We ran MACE-MPA-0 (machine-learned potential) on ordered Hf₀.₅Zr₀.₅O₂ (space group I4₁/a) and found that its ΔE relative to Pc is 41.76 meV/atom.